Simulation summary

DFT (r2SCAN) gives YMn3FeB (P6/mmm) a volume of 14 Å³ per atom. DFT (r2SCAN) gives Tl4MnS3 (P3m1) a stabilization energy of the lowest collinear or noncollinear state relative to the ferromagnet of 223 meV per magnetic atom. DFT (r2SCAN) gives NaLi5O3 (R-3m) a calculated density of 1.99 g/cm^3, a formation energy ΔEcp relative to the most competing phases of 53 meV/atom and a cohesive energy of the solid of 3.77 eV/atom. r2SCAN+rVV10 predicts that RbNi4S4 (Cmmm) has a calculated density of 4.03 g/cm^3, a formation energy ΔEcp relative to the most competing phases of 90 meV/atom, a cohesive energy of the solid of 4.22 eV/atom and a D(EF) of 0.50 per eV per atom. DFT (r2SCAN) gives Co3In2S2 (R-3m) a formation energy from the elements of -0.3 eV/atom. r2SCAN+rVV10 gives Rb2PaTaSe6 (P-3m1) (nonmagnetic calculation) a calculated density of 5.60 g/cm^3, a cohesive energy of the solid of 4.59 eV/atom and a D(EF) of 0.092 per eV per atom. hybrid DFT (HSE06) predicts that SrPdF6 (R-3m) has a calculated Eg (direct) of 4.34 eV. DD-r2SCANH with spin-orbit coupling predicts that Rb2LuIO6 (Fm-3m) has a lowest direct band-to-band transition energy minus band gap in DD-r2SCANH of 0.00 eV. DFT (r2SCAN) predicts that Ni has a formation energy from the elements of 0.0 eV/atom. r2SCAN+U predicts that Ni4Nb2O9 (C2/c) has a max. atomic moment of 1.67 μB, a magnetic polarization J of 0.00 T and an energy change from FM to the most stable non-FM ordering of -9 meV per magnetic atom. DFT (r2SCAN) gives TiNbAl2 (P4/mmm) a formation energy from the elements of -0.4 eV/atom. the filling of voids (a learned potential's choice of filling) gives SrMnF6 (R-3m) a number of Li atoms inserted per formula unit of 1. DFT (r2SCAN) gives KMnO4 (Pnma) a calculated density of 2.80 g/cm^3, a formation energy ΔEcp relative to the most competing phases of 9 meV/atom and a cohesive energy of the solid of 4.13 eV/atom. Experiment gives it a density of 2.703 g/cm³ (293 K) and a cohesive energy of 2203.8 kJ/mol (enthalpy of atomisation at 298.15 K). hybrid DFT (HSE06) predicts that Ba5MgBi2Sb2 (Cm) has a formation energy from the elements of -1.1 eV/atom. DFT (r2SCAN) predicts that Cu2MnO4 (Pmmn) has a max. atomic moment of 2.52 μB, a magnetic polarization J of 0.00 T and an energy change from FM to the most stable non-FM ordering of -23 meV per magnetic atom. DFT (PBE) gives CoBrCl (Pmm2) a formation energy from the elements of -0.5 eV/atom. DFT (r2SCAN) predicts that RbHgI3 (P-1) has a volume of 60 Å³ per atom. DFT (r2SCAN) gives FeRhF8 (C2/m) a calculated density of 3.35 g/cm^3, a formation energy ΔEcp relative to the most competing phases of 18 meV/atom and a cohesive energy of the solid of 3.66 eV/atom. r2SCAN+rVV10 gives Rb2ZrO3 (Cmcm) a volume of 19 Å³ per atom. DFT (r2SCAN) predicts that CsRb2BiF6 (P2_1) has a magnetization M of 0.0 μB per atom. r2SCAN+rVV10 gives Ta3As2Te2 (R3m) a magnetization M of 0.0 μB per atom. DFT (r2SCAN) gives Ce3Ru7Si6 (Cmmm) a formation energy from the elements of -0.8 eV/atom. DFT (PBE) gives RuSeS (P213) a magnetization M of 0.0 μB per atom. GW (G0W0 from HSE06) gives CoAlH6 (R-3) (start: HSE06) a calculated electronic band gap of 3.3 eV. DFT (r2SCAN) gives UOs3Si2 (P6/mmm) (remark: the magnetic order is undecided) a max. atomic moment of 2.13 μB, a magnetic polarization J of 0.20 T, an absolute DOS spin polarization at EF of 24 % and an energy change from FM to the most stable non-FM ordering of 3 meV per magnetic atom. DFT (r2SCAN) gives Co4NiRh (Amm2) a calculated density of 9.74 g/cm^3, a formation energy ΔEcp relative to the most competing phases of 21 meV/atom, a cohesive energy of the solid of 4.83 eV/atom and a D(EF) of 0.74 per eV per atom. hybrid DFT (HSE06) gives NdSBr (P2_1/c) (remark: 4f levels left out) a calculated Eg (direct) of 3.55 eV. r2SCAN+D4 predicts that MoTeSe (P2_1/m) has a magnetization M of 0.0 μB per atom. r2SCANh predicts that Ba2PbTiO6 (P4mm) has a calculated Eg (direct) of 2.86 eV, a calculated density of 7.28 g/cm^3 and a formation energy ΔEcp relative to the most competing phases of 5 meV/atom. hybrid DFT (HSE06) gives rock-salt AgBr (Fm-3m) a magnetization M of 0.0 μB per atom. DFT (r2SCAN) gives NiCN2 (R-3m) a calculated density of 4.17 g/cm^3, a formation energy ΔEcp relative to the most competing phases of 53 meV/atom and a cohesive energy of the solid of 5.42 eV/atom. DFT (PBE) predicts that Na3BN2 (P4_2/mnm) has a calculated density of 2.09 g/cm^3 and a cohesive energy of the solid of 3.82 eV/atom. In experiments on Na3BN2 (monoclinic, P21/c), the density is 2.15 g/cm³ (X-ray density from lattice parameters).